Simulation summary

| compound | space group | system | functional | remark | result |
|---|---|---|---|---|---|
| V₃AlC₂ | No. 194 | - | DFT (r2SCAN) | - | ρ 5.19 g/cm^3; decomposition energy ΔEd (compound minus competing phases) 4 meV per atom; cohesive energy 6.08 eV/atom; DOS(EF) 0.49 per eV per atom |
| Ca₇PbZn₂₄O₃₂(001) slab | No. 1 | - | DFT (r2SCAN) | - | surface energy γ 0.67 J/m2 |
| Nb₃SbTe₃ | No. 176 | - | DFT (r2SCAN) | - | ρ 7.13 g/cm^3; decomposition energy ΔEd (compound minus competing phases) 3 meV per atom; cohesive energy 4.59 eV/atom; DOS(EF) 0.35 per eV per atom |
| Th₅AsSe₄ | No. 71 | - | DFT-PBEsol | - | compression modulus 112 GPa |
| Ti₇V₁₆WO₃₂ | No. 121 | - | r2SCAN+U | - | G-modulus 63 GPa; Young's modulus 170 GPa |
| Ba₅MgIr₄O₁₈ | No. 1 | - | DFT (r2SCAN) | - | ρ 6.98 g/cm^3; decomposition energy ΔEd (compound minus competing phases) 80 meV per atom; cohesive energy 5.08 eV/atom |
| calcium yttrium aluminate | No. 107 | - | DD-r2SCANH with spin-orbit coupling | - | calculated electronic band gap 6.35 eV |
| Ag₃GeTe₄(110) slab | No. 121 | - | r2SCAN+rVV10 | - | surface energy γ 0.43 J/m2 |
| Cu₆TaNbS₈ | No. 115 | - | DFT (r2SCAN) | - | compression modulus 43 GPa |
| langasite-type calcium niobium gallium silicate | - | - | hybrid DFT (HSE06) | - | calculated Eg^dir 5.43 eV; calculated band gap in the presence of spin-orbit coupling 5.33 eV |
| Tb₃MgIn₂ | No. 164 | - | r2SCAN+rVV10 | 4f moments left out | net magnetization 0.00 Bohr magnetons per atom |
| Sc₃RhO | No. 63 | - | DFT (r2SCAN) | - | ΔEf -1.71 eV/atom |
| Cd₅TeS₄ | No. 82 | - | hybrid DFT (HSE06) | - | ΔEf -0.72 eV/atom |
| KPd2Sn | R-3m | - | DFT (r2SCAN) | - | net magnetization 0.00 Bohr magnetons per atom |
| Bi₆OsO₁₂ | No. 148 | - | DFT (r2SCAN) | - | net magnetization 0.00 Bohr magnetons per atom |
| Ge₂ON₂ | No. 36 | - | hybrid DFT (HSE06) | - | calculated electronic band gap 4.43 eV |
| Ac₂HgIn | No. 51 | - | DFT (r2SCAN) | - | V/N 33.9 A^3/atom |
| CaCo₃(P₂O₇)₂ | No. 14 | - | r2SCAN+U | - | compression modulus 102 GPa |
| Ni₃RuSi₂ | No. 26 | - | DFT (r2SCAN) | - | ρ 8.07 g/cm^3; decomposition energy ΔEd (compound minus competing phases) -10 meV per atom; cohesive energy 5.47 eV/atom; DOS(EF) 0.35 per eV per atom |
| ZnBe₃Se₄ | No. 215 | - | r2SCAN+U, scaled to measurement | - | photoluminescence (PL) emission energy of divalent manganese from r2SCAN with a Hubbard U correction 2.11 eV |
| Ti₂Sn₃O₁₀ | No. 35 | Fe on the Ti site | r2SCAN, against HSE06's band edges | - | donor ionization energy 2.39 eV; acceptor level position above Ev 1.33 eV; deepest defect level measured from the nearest band edge 1.33 eV |
| W₁₁Al₄ | No. 136 | - | DFT (r2SCAN) | - | net magnetization 0.00 Bohr magnetons per atom |
| Y2Cu3 | Cmcm | - | r2SCAN, from the Fermi surface | - | average unscreened plasma frequency 3.83 eV |
| orthorhombic lutetium molybdate | - | - | hybrid DFT (HSE06) | - | V/N 20.3 A^3/atom |
| Sm₂Fe₄Co₁₃(101̄1) slab | No. 160 | - | DFT (r2SCAN) | - | r2SCAN-calculated adsorption energy E_ads for H₂O -0.15 eV; r2SCAN-calculated adsorption energy E_ads for NH₃ -0.64 eV; r2SCAN adsorption energy difference (H₂O minus NH₃) 0.487 eV |
| Ba4HgSn11O16 | Pm | (20-1) surface | DFT (r2SCAN) | may be polar | surface energy γ 0.47 J/m2 |
| AgCd2AlTe4 | I-42m | V on Al's site | r2SCAN+rVV10, against HSE06's band edges | - | donor ionization energy 1.68 eV; acceptor level position above Ev 1.45 eV; deepest defect level measured from the nearest band edge 0.38 eV |
| CdTi(BO3)2 | R-3 | - | HSE06 with spin-orbit coupling where it matters, over all directions | - | electron band mass 3.04 m0 |
| ScTiN2 | R-3m | neutral N vacancy, N-rich | DFT (r2SCAN) | - | energy of formation 3.11 eV |
| Ag₂OsBr₆ | No. 148 | - | r2SCAN+rVV10 | - | site magnetic moment (max.) 1.14 μ_B; μ_0M_s 0.00 T |
| Rh₂Ge | No. 62 | - | DFT (r2SCAN) | - | ΔEf -0.47 eV/atom |
| Ca₂OsAl₃(101̄0) slab | No. 194 | - | DFT (r2SCAN) | - | work function Φ 2.79 eV |